Calculated properties

When a bilayer of α-In2Se3-type Ga2Te3 (fourfold side up) on α-In2Se3-type Ga2Te3 (fourfold side down) with its upper layer shifted 5/12 of the cell's long diagonal from AbBcA AbCcA stacking (sites lettered from the bottom, anions in capitals, AbBcA BcAaB is at 1/3) is calculated with r2SCAN+rVV10 (remark: not checked against measurements; a layer's own planes slip at some shifts, so it may keep its form only by symmetry), the energy relative to the AbBcA BcAaB stacking is 1.91 meV per unit cell and the perpendicular distance between facing atomic planes of neighbouring layers is 3.315 Å.